Computed values

[optB86b-vdW] PtSiS in P213: density = 8.62 g/cm³, energy above competing phases = 30 meV/atom
[r2SCAN+U] LiNiO₂ in I4̄m2, No. 119: density = 4.86 g/cm³, energy above competing phases = 9 meV/atom [observed: LiNiO2 (rhombohedral CsCl2I type, R-3m): density = 4.81 g/cm³]
[the Bethe-Salpeter equation (on r2SCAN's bands)] Cl₆LiRb₂Y in Fm3̄m, No. 225: binding energy of the lowest singlet exciton by the Bethe-Salpeter equation = 1.669 eV, height of the lowest singlet exciton above the lowest triplet = 184.2 meV, best-polarised oscillator strength of the first bright exciton = 3.4 per nm³, total oscillator strength of the first bright exciton = 3.42 per nm³, separation of the lowest singlet from the first that isn't dark = 428 meV, height of the first bright exciton above the lowest singlet = 428 meV
[r2SCAN] Au₂InY₂ in P4/mbm, No. 127: resistivity at 300 K of a square wire 8 nm wide in r2SCAN = 29.9 μΩ cm